MgZn2In2Se6 in P1, ε_biax = +1% in the (100) plane / PBEsol+D3(BJ) / calculated E_gap: 0.89 eV
SrMnRuAs2 in F222 / PBEsol+DMFT (remark: not the ground state) / calculated E_gap: 0.00 eV